La₃FeAl₂O₉ (space group No. 123), under 8 GPa by PBE (remark: doubtful: the k-mesh, or the interpolation on it, may be too coarse) → total magnetic moment per atom 0.2 μB per atom
CuCr₂Se₂O₁₀ (space group No. 12) by PBE+U → maximum site-projected spin moment 2.740 μB